Calculated properties

HSE06 hybrid DFT predicts that an Ag substitutional on Ti (AgTi) in rutile TiO2 (P4_2/mnm) (charge -2, spin 1/2, about C2h symmetry, nucleus: Ti with 6 O at 1.85 to 2.00 Å, 3.58 Å from the atom with the most spin, mean of 4 alike) (remark: hardly checked against measurements for such a metal) has a smallest-magnitude principal value of the ⁴⁷Ti hyperfine tensor of -0.18 MHz, a principal value of A(⁴⁷Ti) with the second-largest magnitude of 0.27 MHz, a ⁴⁷Ti principal hyperfine coupling constant (largest in magnitude) of 0.71 MHz and a core-polarization contribution to the ⁴⁷Ti isotropic hyperfine coupling of 0.39 MHz.